Calculated properties

Crystal & Symmetry & Functional & Result \\
\hline
LiO6RuSc2 & P2_1/c & DFT-r2SCAN & shortest Ru–O bond length 1.93 Å; shortest Li–O bond length 1.96 Å; shortest Sc–O bond length 2.07 Å \\
ZrPd5Ga2 & I4/mmm & DFT-r2SCAN & shortest Pd–Ga bond length 2.60 Å; shortest Pd–Pd distance 2.85 Å; shortest Zr–Pd bond length 2.85 Å \\
Co4VZr & F-43m & DFT-r2SCAN & shortest Co–Co distance 2.39 Å; shortest V–Co bond length 2.81 Å; shortest Zr–Co bond length 2.82 Å \\
Zr6NbBi2 & P-62m & DFT-r2SCAN & shortest Zr–Nb bond length 2.73 Å; shortest Zr–Bi bond length 3.06 Å \\
Fr2MnS4Ti & Fddd & r2SCAN+rVV10 & shortest Ti–S bond length 2.27 Å; shortest Mn–S bond length 2.37 Å; shortest Fr–S bond length 3.67 Å \\
FeGaLa4 & P-1 & DFT-r2SCAN & shortest Fe–Fe distance 2.48 Å; shortest La–Fe bond length 2.93 Å; shortest La–Ga bond length 3.10 Å \\
IPuSe & Pmmn & r2SCAN+rVV10 & shortest Pu–Se bond length 2.89 Å; shortest Pu–I bond length 3.10 Å \\
C4H4Mo2N2O6 & Pbca & r2SCAN+rVV10 & shortest C–H bond length 1.08 Å; shortest C–N bond length 1.33 Å; shortest Mo–O bond length 1.70 Å \\
InSe2Ti & P-6m2 & DFT-r2SCAN & shortest Ti–Se bond length 2.61 Å; shortest In–Se bond length 3.24 Å \\
Al8Pd3Sr3 & Immm & DFT-r2SCAN & shortest Pd–Al bond length 2.53 Å; shortest Sr–Pd bond length 3.15 Å; shortest Sr–Al bond length 3.28 Å \\
InLa8 & C2/m & DFT-r2SCAN & shortest La–La distance 3.34 Å; shortest La–In bond length 3.48 Å \\
tetragonal perovskite Cl3CsSr & - & r2SCAN+rVV10 & shortest Sr–Cl bond length 2.84 Å; shortest Cs–Cl bond length 3.52 Å \\
CsO2PS & P2_1/c & DFT-r2SCAN & shortest P–O bond length 1.49 Å; shortest P–S bond length 1.96 Å; shortest Cs–O bond length 3.02 Å \\
La2Rh3Ru & P6_3/mmc & DFT-r2SCAN & shortest Ru–Rh bond length 2.69 Å; shortest La–Rh bond length 3.15 Å \\
TiNi14Zn & P4/mmm & DFT-r2SCAN & shortest Ni–Ni distance 2.45 Å; shortest Ni–Zn bond length 2.49 Å; shortest Ti–Ni bond length 2.49 Å \\
Zr2Pd2GaBi & I-42d & DFT-r2SCAN & shortest Zr–Pd bond length 2.64 Å; shortest Pd–Ga bond length 2.69 Å; shortest Pd–Bi bond length 2.79 Å \\